Computed values

Calculations on a neutral N vacancy (site 6 of 8) in Zn<sub>3</sub>In<sub>2</sub>Ge<sub>3</sub>N<sub>8</sub> [Pm] (32 atoms/cell) with HSE yield a calculated occupied-unoccupied gap of 0.000 eV. With TM, we obtain for neutral Sb on the In site in InAl<sub>3</sub>P<sub>2</sub>Sb<sub>2</sub> [P3m1] (32 atoms/cell) a calculated occupied-unoccupied gap of 0.096 eV. With r²SCAN, we obtain for SrAuBiSe<sub>3</sub> [P2<sub>1</sub>/m] a calculated occupied-unoccupied gap of 0.000 eV. With HSE, we obtain for substitutional P on the S site (site 2 of 3) in orthorhombic lanthanum disulfide (substitution level 1/32) a calculated occupied-unoccupied gap of 0.000 eV. With r2SCAN50, we obtain for neutral C on the N site in AgNCO [R-3] (24 atoms/cell) a calculated occupied-unoccupied gap of 4.625 eV, a net spin magnetic moment per cell of 1 μ_B and a maximum spin magnetic moment on a single atom of 0.222 μ_B. Calculations on substitutional Si on the Ga site (site 5 of 5) in InGa<sub>5</sub>As<sub>4</sub>Sb<sub>2</sub> [P3m1] (substitution level 1/15) with r2SCAN+rVV10 yield a calculated occupied-unoccupied gap of 0.000 eV. With DFT-LDA, we obtain for a neutral Zr interstitial in Hf<sub>4</sub>ZrS<sub>10</sub> [P-3m1] (60 atoms/cell) a calculated occupied-unoccupied gap of 0.000 eV. With HSE, we obtain for substitutional Ge on the Co site in Mn<sub>2</sub>CoAl [F-43m] (substitution level 1/8) a calculated occupied-unoccupied gap of 0.000 eV. With r²SCAN, we obtain for a neutral Hf interstitial in Tl<sub>2</sub>PbHfSe<sub>4</sub> [C2/c] (32 atoms/cell) a calculated occupied-unoccupied gap of 0.000 eV. With mTASK, we obtain for Si substituting for O (next to 1 Mg and 2 Mo) in wolframite-type MgMoO4 [P2/c] (1 in 16) a calculated occupied-unoccupied gap of 0.792 eV. Calculations on Sn5Ge5Si6 [Cm] with GGA-PBEsol yield a calculated occupied-unoccupied gap of 0.000 eV. Calculations on substitutional Dy on the Y site in wakefieldite (yttrium orthovanadate) (substitution level 1/6) with PBE0 yield a calculated occupied-unoccupied gap of 5.083 eV, a net spin magnetic moment per cell of 5 μ_B and a maximum spin magnetic moment on a single atom of 4.944 μ_B.